Task: estimate the HSE06 result for a Mo interstitial in monoclinic hafnium oxide (space group P2_1/c) (M_tot = 0 μ_B at q = 0, M_tot = 1 μ_B at q = -1, metastable state at q = 0) (remark: a lower electronic state was found; the carrier changes its orbital on the way; from an extrapolated curve; such barriers missed their lab check, and real ones can be far lower).
Answer: classical activation energy for electron capture at charge 0, from the CC diagram 0.07 eV

Q: What does HSE06 give for interstitial B in 4H-SiC (space group P63mc) (net spin 0 μB at charge +3 and 1 μB at charge +2, in a metastable form at charge +2) (remark: one vibration describes it poorly; such barriers missed their lab check, and real ones can be far lower)?
A: The hole capture barrier E_b (classical, CCD, initial charge state q = +2) is 0.18 eV.

Q: What does HSE06 give for an O-site vacancy paired with a Hf-for-In substitution in IGZO (space group P2/m) (ordered cation sublattice, In site [6 O, avg. 2.19 Å] and O site [1 Ga + 3 In, avg. 2.15 Å], net moment 0 μB (charge +3) and 1 μB (charge +2)) (remark: one charge is never the lowest (negative U); the pair isn't bound at some charges; such barriers missed their lab check, and real ones can be far lower)?
A: The hole capture barrier E_b (classical, CCD, initial charge state q = +2) is 0.65 eV.

Task: estimate the r²SCAN result for a C interstitial in β-silicon nitride (space group P6_3/m) (total magnetic moment 2 μB for q = 0 and 1 μB for q = -1) (remark: the carrier changes its orbital on the way; from an extrapolated curve; such barriers missed their lab check, and real ones can be far lower).
Answer: hole capture barrier E_b (classical, CCD, initial charge state q = -1) 0.05 eV